{"compound": "CH3CH2I* → CH2CH2I* + H* on Ir(111) with 2.5 Me-amd per nm²", "system": "1.61 nm² cell, Me-amd: N,N'-dimethylacetamidinate", "method": "rev-vdW-DF2", "remark": "this method missed its lab check on clean surfaces' barriers; the clean surface's cell may differ in width", "change in transition-state energy from the clean surface, with both energies relative to the gas [eV]": 1.02}
{"compound": "the reaction Rh(EtCp)(CO)2* → Rh(cyclo[C(CHCH3)CHCHCHCH])(CO)2* + H* on Rh(111) precovered with 1.3 (EtCp) per nm²", "system": "1.57 nm² cell", "method": "optB88-vdW//rev-vdW-DF2", "remark": "the same calculation in rev-vdW-DF2 missed its lab check on clean surfaces' barriers; the clean surface's value is doubtful", "change in transition-state energy from the clean surface, with both energies relative to the gas [eV]": -0.10}
{"compound": "the reaction Sc(acac)3* → Sc(acac)2* + acac* on Al/Sc-terminated Al3Sc(111) precovered with 15.3 Al per nm²", "system": "2.03 nm² cell, acac: acetylacetonate", "method": "rev-vdW-DF2", "remark": "this method missed its lab check on clean surfaces' barriers; the barrier may be far too high, as the path may not begin at the reactant's lowest pose; the surface itself rearranges; DFT didn't follow the whole path; it binds differently on the clean surface", "change in transition-state energy from the clean surface, with both energies relative to the gas [eV]": 0.92}
{"compound": "NH3* dissociation into NH2* + H* on the Mo(110) surface at an acac coverage of 2.3 nm⁻²", "system": "1.75 nm² cell, acac: acetylacetonate", "method": "rev-vdW-DF2", "remark": "this method missed its lab check on clean surfaces' barriers; the layer has a lower arrangement that the search missed; the clean surface's cell may differ in width", "change in transition-state energy from the clean surface, with both energies relative to the gas [eV]": 0.11}
{"compound": "Cu(hfac)(cod)* → Cu(cyclo[CCH2CH2CHCHCH2CH2CH])(hfac)* + H* on θ-CuAl2(001), Al-terminated, + 3.8 CH3/nm²", "system": "1.83 nm² cell, cod: 1,5-cyclooctadiene, hfac: hexafluoroacetylacetonate", "method": "rev-vdW-DF2", "remark": "this method missed its lab check on clean surfaces' barriers; the surface itself rearranges; the search may have missed a lower arrangement of the layer; the barrier may be too low, as DFT didn't follow the whole path; the clean surface was searched harder than the layer; the clean surface's value is doubtful; it binds differently on the clean surface", "change in transition-state energy from the clean surface, with both energies relative to the gas [eV]": -0.37}
{"compound": "the reaction (CH3)2NNH2* → N(CH3)2* + NH2* on Ru(0001) precovered with 3.1 Me-amd per nm²", "system": "1.59 nm² cell, Me-amd: N,N'-dimethylacetamidinate", "method": "optB88-vdW//rev-vdW-DF2", "remark": "the same calculation in rev-vdW-DF2 missed its lab check on clean surfaces' barriers; the barrier may be too high, as the path starts above the reactants' lowest state; the clean surface's cell may differ in width", "change in transition-state energy from the clean surface, with both energies relative to the gas [eV]": 2.02}
{"compound": "the reaction Si2H6* → 2 SiH3* on Si-terminated tetragonal MoSi2(112) precovered with 1.8 C6H6 per nm²", "system": "1.65 nm² cell", "method": "RPBE//rev-vdW-DF2", "remark": "the clean surface's cell may differ in width", "change in transition-state energy from the clean surface, with both energies relative to the gas [eV]": 0.57}
{"compound": "reaction AlH3(N(CH3)3)* → AlH3* + N(CH3)3* on Al-terminated Al3Ti(110) precovered with 15.0 F per nm²", "system": "surface cell area 1.4 nm²", "method": "optB88-vdW//rev-vdW-DF2", "remark": "the same calculation in rev-vdW-DF2 missed its lab check on clean surfaces' barriers; the surface itself rearranges; counts from the reactant's rearranged layer; may include a further rebuilding of the surface; it binds differently on the clean surface", "change in transition-state energy from the clean surface, with both energies relative to the gas [eV]": 1.17}
{"compound": "Co(CO)3(NO)(ads) → Co(CO)3(ads) + NO(ads) on CoSi2(111) (Si termination, N precoverage 5.4 nm⁻²)", "system": "surface cell area 1.12 nm²", "method": "rev-vdW-DF2", "remark": "this method missed its lab check on clean surfaces' barriers; the layer has a lower arrangement that the search missed; the barrier may be too high, as the path starts above the reactants' lowest state; the saddle has no imaginary mode on a rigid slab; the surface itself rearranges; the layer rearranges into a higher form than its reference, and a lower one may exist; may include a further rebuilding of the surface; the layer is metastable; the clean surface's value is doubtful; it binds differently on the clean surface", "change in transition-state energy from the clean surface, with both energies relative to the gas [eV]": -1.04}
{"compound": "elementary step Ni(CO)4* → Ni(CO)3* + CO* on NiAl(110) (Al/Ni termination) precovered with 4.3 CO per nm²", "system": "surface cell area 0.94 nm²", "method": "optB88-vdW//rev-vdW-DF2", "remark": "the same calculation in rev-vdW-DF2 missed its lab check on clean surfaces' barriers; the clean surface was searched harder than the layer; the clean surface's value is doubtful", "change in transition-state energy from the clean surface, with both energies relative to the gas [eV]": 0.28}
{"compound": "surface reaction Si2Cl6* → SiCl2SiCl3* + Cl* over NiSi(111) (Ni/Si termination) at an iPr-amd coverage of 1.3 per nm²", "system": "1.54 nm² cell, iPr-amd: N,N'-diisopropylacetamidinate", "method": "optB88-vdW//rev-vdW-DF2", "remark": "the same calculation in rev-vdW-DF2 missed its lab check on clean surfaces' barriers; the clean surface's cell may differ in width", "change in transition-state energy from the clean surface, with both energies relative to the gas [eV]": -0.12}
{"compound": "the reaction SiH2Cl2* → SiHCl2* + H* on Si-terminated PtSi(011) (axes b < a < c) precovered with 3.8 CH2CHCH2 per nm²", "system": "1.58 nm² cell", "method": "rev-vdW-DF2", "remark": "this method missed its lab check on clean surfaces' barriers; it binds differently on the clean surface", "change in transition-state energy from the clean surface, with both energies relative to the gas [eV]": 0.39}